When Si (Fd-3m) is measured, the defect level above the valence band is 0.34 eV (for Ag, donor) and the defect level below the conduction band is 0.79 eV (for Ag, donor). An Ag_Si center in Si (total magnetization (μB): 2 for q = +1, 1 for q = 0) was studied in r2SCAN (remark: the spin is unsure; this method missed its lab check), where its transition level above valence band (+1/0) equals 0.15 eV and its transition level below conduction band (+1/0) equals 0.63 eV.

the dissociation of adsorbed N2H4 into adsorbed NH2NH and H on Ru(0001) with 1.3 preadsorbed ethylbenzene molecules per nm² (1.59 nm² cell, PhEt: ethylbenzene) was studied in rev-vdW-DF2 (remark: this method missed its lab check on clean surfaces' barriers), where its activation barrier from the adsorbed reactant equals 0.85 eV and its reverse activation barrier from the separately adsorbed products equals 1.63 eV.

the gas-phase dissociation SiI(OMe)3⁺ → Si(OMe)3⁺ + I was studied in ωB97M-V//ωB97X-D3(BJ) (remark: not checked against measurements), where its dissociation energy at 0 K equals 0.66 eV.

Within LAK, rhombohedral Ni3Se2 [R32, rhombohedral] (r2SCAN lattice parameters and atomic positions) is found to have a mean Fermi velocity of 4.03 ×10⁵ m/s.

an MFM capacitor at V = 0 (film: Pca21 Hf0.5Zr0.5O2 (001), both electrodes: TiN (111) with Ti termination) (8 cation planes thick, ordered alloy, rock-salt TiN strained to fit the film, abrupt single-domain model, polarization counted from cubic fluorite, polarized from bottom to top, with one O vacancy between cation planes 3 and 4 from the bottom, on a site that is fourfold in the bulk, one per 79 Å², neutral cell, planes counted from the interface that the polarization points away from) was studied in r²SCAN+rVV10 (remark: not checked against measurements; the film became distorted at an interface), where its density of states at the Fermi level in cation plane 7 equals 0.061 per eV per cation and its density of states at the Fermi level in cation plane 8 equals 0.32 per eV per cation.

Within r²SCAN with semicore states, an O atom (bonded to 1 In and 2 Ga at 1.84 to 2.10 Å) in low-density amorphous InGaZnO4 (5.24 g/cm³) (quenched, defect-free, sample ID 5) (remark: such values missed their lab check; a learned potential made the glass) is found to have a quadrupole coupling C_Q of ¹⁷O of 5.39 MHz.

Within r2SCAN, polar orthorhombic HfO2 (space group 29) with a cation-site Ti fraction of 6.25% (biaxially strained (-3%) (001) film, one Hf30Ti2O64 special quasi-random supercell, monodomain state, direction 1 the long axis and direction 3 the polar axis, with P measured from fluorite) (remark: not checked against measurements) is found to have a piezoelectric constant d33,f of a clamped film (along its normal) of -0.48 pm/V.

One triplet O2 molecule in a-SiO2 after densification (static geometry at the minimum-energy site of one simulation cell, centre 2.96 Å from the closest atom of the guest-free glass, closest contact O···O = 2.88 Å) was studied in r²SCAN+rVV10 (remark: the glass is a bond-switching model; the search can miss sites where the gas takes an electron or reacts), where its harmonic wavenumber of the guest with the glass held still (highest mode) equals 1640 cm-1, its harmonic wavenumber of the guest with the glass held still (2nd highest mode) equals 120 cm-1, its harmonic wavenumber of the guest with the glass held still (3rd highest mode) equals 100 cm-1, its harmonic wavenumber of the guest with the glass held still (4th highest mode) equals 90 cm-1, its harmonic wavenumber of the guest with the glass held still (5th highest mode) equals 70 cm-1 and its harmonic wavenumber of the guest with the glass held still (6th highest mode) equals 60 cm-1.

An In atom (bonded to 5 O; 3.74 Å from the defect) at interstitial H (charge -1; as H on metal; nearest metals Zn at 1.6 Å, In at 1.8 Å, In at 3.0 Å, Ga at 3.2 Å and In at 3.2 Å) in amorphous multicomponent oxide with In, Ga and Zn cations in a mole ratio of 4:1:1 was studied in r2SCAN (remark: not checked against measurements; a learned potential made the glass; usually not the lowest form at this charge; without the cell's charged background, about 0.2 eV higher per unit of positive charge; with the core hole its sign may differ), where its initial-state In 1s binding-energy shift (relative to its element's mean in the defect-free film) equals 0.11 eV and its initial-state In 1s binding-energy shift (relative to the same atom without the defect) equals -0.09 eV.

Within HSE06 on r²SCAN geometries, SiC [P63mc, hexagonal] (4H, tensile loading ∥ [0001], uniaxial stress state) (remark: on a coarse k-mesh that may miss the band edges) is found to have a band gap (at r2SCAN's highest stress) of 2.57 eV.

Within harmonic transition-state theory on RPBE//rev-vdW-DF2, the reaction SiF* → F* + Si* on W(110) is found to have a log10 of the forward rate constant in s⁻¹ (200 °C) of 0.7, a log10 of the forward rate constant in s⁻¹ (300 °C) of 2.8, a log10 of the forward rate constant in s⁻¹ (400 °C) of 4.3 and a log10 of the backward rate constant in s⁻¹ (300 °C, per site at unit coverages) of 7.3.

Within HSE06 ΔSCF, an Al atom (bonded to 4 O at 1.69 to 1.81 Å; 1.0 Å into the amorphous SiO2 from the SiO2/Al2O3 interface nearest the channel's lower face) in a stack of Al2O3/SiO2/(001) Si heterostructure (remark: atoms' shifts narrowly missed their lab check; one small model of the interface; the frozen core made Al's shifts 12% off in test molecules; includes this model's interface dipole) is found to have a core-level Al 2p binding-energy shift (relative to the mean line inside the amorphous Al2O3) of -0.79 eV.